Simulation summary

With HSE06-D3(BJ), we obtain for the band of the Si-O stretch of OH bonded to Si (mixed with the motion of the slab's own bonds; the higher in wavenumber of 2 such; one mode per cell) at the reacting site after the step O-HfCl3* + H2O2 → O-HfCl2(OOH)* + HCl (earlier: HfCl4 binds at O-H and loses Cl as HCl) on alpha-cristobalite SiO$_{2}$ (101) surface carrying 4.9 × 10¹⁴ single silanols/cm² (1.6 nm² supercell) (remark: such values missed their lab check in r2SCAN+rVV10; the product may have lower forms) a vibrational frequency in the harmonic approximation of 993 cm-1.